Q: What does r2SCAN+U give for the (112) face of tetragonal BaCo₂V₂O₈ [I4₁/acd] (outermost layer a half layer of O, subsurface O, a half layer of Ba₂O₂, V, Co, a half layer of O and O)?
A: The vertical relaxation of surface oxygen (negative towards the centre of the slab) is 0.04 Å.

Q: What does r2SCAN meta-GGA give for the (001) surface of Ba3In2O6 [I4/mmm] (ending in O over Ba)?
A: The vertical relaxation of surface oxygen (negative towards the centre of the slab) is -0.02 Å.

Task: estimate the r2SCAN meta-GGA result for the (100) face of wurtzite-derived BeSiN₂ (outermost layer BeSiN₂, subsurface BeSiN₂).
Answer: vertical relaxation of surface nitrogen (negative towards the centre of the slab) -0.04 Å, vertical relaxation of surface beryllium (negative towards the centre of the slab) -0.24 Å and vertical relaxation of surface silicon (negative towards the centre of the slab) -0.27 Å

Task: estimate the r2SCAN+U result for the (011) face of triclinic MgFe(CO₃)₂ [P-1] (outermost layer 2 O, subsurface MgFeC₂O₂).
Answer: vertical relaxation of surface oxygen (negative towards the centre of the slab) -0.04 Å

Task: estimate the r2SCAN meta-GGA result for the (0001) face of trigonal SrGeTeO₆ [P312] (outermost layer a half layer of Sr, subsurface 3 O).
Answer: vertical relaxation of surface strontium (negative towards the centre of the slab) -0.45 Å

Task: estimate the r2SCAN+rVV10 result for the (010) face of monoclinic Ca₂Zn₂Bi₃ [C2/m] (outermost layer Ca₂Zn₂Bi₃, subsurface Ca₂Zn₂Bi₃).
Answer: vertical relaxation of surface bismuth (negative towards the centre of the slab) 0.22 Å

Task: estimate the r2SCAN+U result for the (110) face of tetragonal WMo₂O₆ [P4₂/mnm] (outermost layer O, subsurface 2 O).
Answer: vertical relaxation of surface oxygen (negative towards the centre of the slab) -0.13 Å

Task: estimate the r2SCAN meta-GGA result for the (010) face of monoclinic Sr₃BiAlO₆ [P2₁/c] (outermost layer O, subsurface SrBi).
Answer: vertical relaxation of surface oxygen (negative towards the centre of the slab) -0.25 Å

Task: estimate the r2SCAN meta-GGA result for the (001) face of orthorhombic Pb(OH)Cl [Pnma] (outermost layer Cl, subsurface H).
Answer: vertical relaxation of surface chlorine (negative towards the centre of the slab) -0.21 Å

Q: What does r2SCAN+rVV10 give for the (110) face of monoclinic Tl₂Sn₂S₃ [C2/c] (outermost layer Tl, subsurface S)?
A: The vertical relaxation of surface thallium (negative towards the centre of the slab) is -0.40 Å.

Task: estimate the r2SCAN meta-GGA result for the (10-10) surface of Y10Sn3Sb3 [P-62m] (ending in SnSb over 2 Y).
Answer: vertical relaxation of surface antimony (negative towards the centre of the slab) 0.02 Å and vertical relaxation of surface tin (negative towards the centre of the slab) 0.04 Å

Task: estimate the r2SCAN meta-GGA result for the (110) face of cubic HoB₁₂ [Fm-3m] (outermost layer a half layer of HoB₂, subsurface 5 B).
Answer: vertical relaxation of surface holmium (negative towards the centre of the slab) -0.11 Å and vertical relaxation of surface boron (negative towards the centre of the slab) -0.05 Å